Computed values

r²SCAN gives an O atom (bonded to 2 In, 1 Ga and 1 Zn at 1.98 to 2.31 Å) in amorphous In-Ga-Zn oxide (In:Ga:Zn = 3:1:1) (defect-free, quenched sample 2) (remark: such values missed their lab check; a learned potential made the glass) a NQCC C_Q for ¹⁷O of 3.76 MHz and an electric field gradient asymmetry parameter of 0.15.
RPBE at r²SCAN's lattice gives the Nb_Hf–H_i center in monoclinic hafnium dioxide (space group P21/c, monoclinic) (charge 0, C1 symmetry, local vibrational mode: the 3rd highest of 3) a harm. freq. of 979 cm^-1.
PW6B95-D3(BJ)//ωB97X-D3(BJ) predicts that the gas-phase ligand-exchange reaction GaF3 + AlCl3 → GaClF2 + AlCl2F (remark: not checked against measurements) has a reaction enthalpy ΔHr (298 K) of -58.4 kJ/mol.
RPBE//rev-vdW-DF2 gives the reaction Ru(chd)(CO)3* → Ru(chd)(CO)2* + CO* on Ru(0001) precovered with 1.3 chd per nm² (1.59 nm² cell, chd: 1,3-cyclohexadiene) (remark: the search may have missed a lower arrangement of the layer) an activation energy from the adsorbed reactant of 0.22 eV, an apparent activation energy relative to the gas-phase reactant of -0.63 eV and a ΔΔE_TS (covered − clean, each vs. gas phase) of 0.43 eV.
r²SCAN+rVV10//rev-vdW-DF2 gives *CH3C(O)O → *CH2C(O)O + *H over Ni(111) (remark: not checked against measurements) a ΔE of reaction with adsorbates at infinite separation of 0.45 eV.
RPBE//rev-vdW-DF2 predicts that the reaction MoF* → Mo* + F* on Mo/Si-terminated tetragonal MoSi2(110) has an activation energy from the adsorbed reactant of 1.14 eV.
r²SCAN-D4//ωB97X-D3(BJ) predicts that the gas-phase dissociative ionization e⁻ + WEtCl5 → WCl5 + C2H5⁺ + 2 e⁻ (remark: not checked against measurements) has a 0 K thermochemical threshold energy of 9.21 eV.
B3LYP-D4/C-PCM predicts that the first transition state in the aqueous cleavage of the Si-N bond of SiH2(NH2)-NHSiH3 (a cluster model of hydrogen-rich nitride or polysilazane) by HF (3 further explicit waters, etchant at 1 mol/L, associative path; at this point: Si-F forms) has a silicon–nitrogen separation along the bond to the leaving group of 1.699 Å, an imaginary-mode frequency νi (magnitude) of 85 cm^-1, a d(Si–F) of the forming bond of 2.728 Å and a bond angle between the attacking and departing groups of 76 deg.